rev-vdW-DF2 run on cyclo[C(CH(CH3)2)CHCHC(CH3)(O)CHCH] adsorbed on Ru(10-11) (remark: this method missed its lab check) finished: formation energy taking CH4(g), H2O(g) and H2(g) as reference states = 6.08 eV
DFT-HSE06 run on fluorine substituting for oxygen in amorphous InGaZnO4 generated with a cooling rate of 270 K/ps, fourfold-coordinated O site, originally 1.83 Å from Ga, 2.02 Å from Zn, 2.14 and 2.21 Å from two In, Fermi level at the bottom of the conduction band, ½F2 and ½O2 as references (remark: a learned potential made the glass; not checked against measurements; one site in one model; includes a lasting rearrangement of the glass) finished: defect formation energy, q = -1 = 1.10 eV
r2SCAN+rVV10//rev-vdW-DF2 run on MoCl on Cl-precovered Mo(321) (7.2 Cl/nm²), periodic surface cell of 1.11 square nanometres (remark: the same calculation in rev-vdW-DF2 missed its lab check on clean surfaces; the layer rearranges into a higher form than its reference, and a lower one may exist; an adsorbed state may be short-lived) finished: formation energy relative to Mo(s), HCl(g) and H2(g) = -0.21 eV, E_ads − E_ads(clean surface), positive if weaker = 1.78 eV
RPBE//rev-vdW-DF2 run on Rh(EtCp) adsorbed on Rh(111) precovered with 4.0 N per nm², periodic surface cell of 1.01 square nanometres (remark: the same calculation in rev-vdW-DF2 missed its lab check on clean surfaces) finished: formation energy relative to Rh(s), CH4(g) and H2(g) = 7.48 eV, E_ads − E_ads(clean surface), positive if weaker = -0.29 eV